crystal	case	functional	remark	log10 of the backward rate constant in site⁻¹ s⁻¹ at 300 °C and unit coverages	log10 of the probability of reaction per impinging gas molecule at 300 °C, provided the layer does not block it
decomposition of surface-bound SiH₄ to surface-bound SiH₃ and H on Mo(110) with 5.3 coadsorbed Cl atoms per nm²	cell cross-section 1.12 nm^2	harmonic transition-state theory on optB88-vdW//rev-vdW-DF2	the same calculation in rev-vdW-DF2 missed its lab check on clean surfaces' barriers; the layer rearranges into a higher form than its reference, and a lower one may exist	8.1	0.0